HSE06 (relaxed in HSE06) gives an interstitial H2O (molecular or as 2 OH) in low-density amorphous InGaZnO$_4$ (ρ = 5.53 g/cm³) (at a site beside a void where it rests at charge 0 as two hydroxyls, with O bonded to Ga at 1.87 Å, Zn at 1.94 Å, and O bonded to Zn at 2.02 Å, Zn at 2.02 Å, In at 2.42 Å) (remark: a learned potential made the glass; not checked against measurements, and a related check on crystals missed; one site in one model; the glass itself moved as HSE06 relaxed it) an energy difference ΔE (two hydroxyls minus intact molecule) of 0.00 eV.